## amorphous In2O3, O atom (bonded to 4 In; 2.71 Å from the defect) at an O vacancy holding one H (charge +1; as H on metal; the missing O was bonded to 4 In; nearest metals In at 2.0 Å, In at 2.3 Å, In at 2.4 Å, In at 2.8 Å and In at 4.0 Å)
HSE06 on r²SCAN geometries results
remark: such values missed their lab check; a learned potential made the glass
oxygen-17 quadrupolar coupling C_Q: 2.17 MHz

## amorphous In-Ga-Zn-O (In:Ga:Zn = 1:2:1), O atom (bonded to 3 In and 1 Zn; 2.81 Å from the defect) at an O vacancy holding two H (charge 0; as two H on metals; the missing O was bonded to 2 Ga and 1 Zn; nearest metals Zn at 1.7 Å, Ga at 1.9 Å, Ga at 2.1 Å, Ga at 3.1 Å and Zn at 3.3 Å)
HSE06 on r²SCAN geometries results
remark: such values missed their lab check; a learned potential made the glass
oxygen-17 quadrupolar coupling C_Q: 2.58 MHz

## non-crystalline InGaZnO4 formed by cooling at 3 kelvin per picosecond, O atom (bonded to 2 Ga and 2 Zn; 3.17 Å from the defect) at an O vacancy (charge +2; the missing O was bonded to 2 In and 1 Ga; nearest metals Ga at 2.3 Å, In at 2.5 Å, Zn at 2.6 Å, In at 2.9 Å and Zn at 3.2 Å)
LAK on r²SCAN geometries results
remark: such values missed their lab check; a learned potential made the glass; includes a lasting rearrangement of the glass
oxygen-17 quadrupolar coupling C_Q: 3.04 MHz

## amorphous indium zinc oxide with an atomic In:Zn ratio of 1:3, O atom (bonded to 2 In and 2 Zn; 3.83 Å from the defect) at an O vacancy holding two H (charge +2; as one H on metal and a hydroxyl; the missing O was bonded to 3 In and 1 Zn; nearest metals Zn at 1.7 Å, In at 2.0 Å, In at 2.6 Å, In at 3.0 Å and In at 3.6 Å)
r²SCAN results
remark: such values missed their lab check; a learned potential made the glass
oxygen-17 quadrupolar coupling C_Q: 2.29 MHz
EFG asymmetry parameter η: 0.48

## amorphous In-Ga oxide (In:Ga = 1:5), O atom (bonded to 3 Ga; to 1 In and 3 Ga without the defect; 3.93 Å from the defect) at an O vacancy (charge +2; the missing O was bonded to 1 In and 2 Ga; nearest metals Ga at 2.5 Å, In at 2.7 Å, In at 3.4 Å, Ga at 3.6 Å and Ga at 3.7 Å)
r²SCAN results
remark: such values missed their lab check; a learned potential made the glass; includes a lasting rearrangement of the glass
oxygen-17 quadrupolar coupling C_Q: 5.40 MHz
EFG asymmetry parameter η: 0.17

## amorphous Ga-Zn oxide (Ga:Zn = 1:2), O atom (bonded to 1 Ga and 2 Zn; 2.79 Å from the defect) at an O vacancy holding one H (charge +1; as H on metal; the missing O was bonded to 1 Ga and 2 Zn; nearest metals Ga at 1.8 Å, Zn at 1.9 Å, Zn at 2.6 Å, Zn at 3.4 Å and Ga at 3.4 Å)
r²SCAN results
remark: such values missed their lab check; a learned potential made the glass; the sign means little, as η is near 1
oxygen-17 quadrupolar coupling C_Q: 2.56 MHz
EFG asymmetry parameter η: 0.98

## amorphous In-Ga-Zn-O (In:Ga:Zn = 2:3:1), O atom (bonded to 3 Ga; 3.59 Å from the defect) at an O vacancy holding two H (charge 0; as two H on metals; the missing O was bonded to 2 In and 2 Ga; nearest metals Ga at 2.2 Å, In at 2.3 Å, In at 2.4 Å, Ga at 2.5 Å and In at 3.4 Å)
HSE06 on r²SCAN geometries results
remark: such values missed their lab check; a learned potential made the glass
oxygen-17 quadrupolar coupling C_Q: 4.79 MHz

## amorphous In-Ga-Zn-O (In:Ga:Zn = 3:2:1), O atom (bonded to 2 In and 1 Ga at 1.81 to 2.17 Å), defect-free, quenched sample 7
r²SCAN results
remark: such values missed their lab check; a learned potential made the glass
oxygen-17 quadrupolar coupling C_Q: 5.63 MHz
EFG asymmetry parameter η: 0.10

## amorphous Ga-Zn oxide (Ga:Zn = 1:1), O atom (neighbours Ga at 1.86 Å (which has 3 O), Ga at 1.91 Å (4 O), Zn at 1.98 Å (4 O); 2.84 Å from the defect) at an O vacancy holding one H (charge -1; as H on metal; the missing O was bonded to 1 Ga and 3 Zn; nearest metals Ga at 1.8 Å, Zn at 2.6 Å, Zn at 2.6 Å, Zn at 2.7 Å and Ga at 2.8 Å)
r²SCAN results
remark: such values missed their lab check; a learned potential made the glass; metals trap two of the electrons; includes a lasting rearrangement of the glass
oxygen-17 quadrupolar coupling C_Q: 5.77 MHz
EFG asymmetry parameter η: 0.44

## a-Ga2O3, O atom (bonded to 3 Ga; 2.72 Å from the defect) at interstitial H (charge +1; as a hydroxyl; nearest metals Ga at 2.4 Å, Ga at 2.5 Å, Ga at 2.8 Å, Ga at 3.0 Å and Ga at 3.1 Å)
r²SCAN results
remark: such values missed their lab check; a learned potential made the glass; includes a lasting rearrangement of the glass
oxygen-17 quadrupolar coupling C_Q: 5.19 MHz
EFG asymmetry parameter η: 0.68

## amorphous gallium zinc oxide with an atomic Ga:Zn ratio of 1:5, O atom (bonded to 4 Zn; 3.49 Å from the defect) at interstitial H (charge +1; as a hydroxyl; nearest metals Ga at 2.5 Å, Zn at 2.6 Å, Zn at 2.9 Å, Zn at 2.9 Å and Zn at 3.0 Å)
r²SCAN results
remark: such values missed their lab check; a learned potential made the glass
oxygen-17 quadrupolar coupling C_Q: 2.05 MHz
EFG asymmetry parameter η: 0.24

## amorphous In-Ga-Zn-O (In:Ga:Zn = 10:1:1), O atom (of a hydroxyl; neighbours Zn at 1.93 Å (which has 5 O), In at 2.08 Å (6 O); H at 0.996 Å; 1.0 Å from the defect) at interstitial H (charge +1; as a hydroxyl; nearest metals In at 2.6 Å, In at 2.6 Å, Zn at 2.7 Å, In at 2.8 Å and In at 3.3 Å)
HSE06 on r²SCAN geometries results
remark: such values missed their lab check; a learned potential made the glass; the sign means little, as η is near 1
oxygen-17 quadrupolar coupling C_Q: 4.20 MHz
EFG asymmetry parameter η: 0.94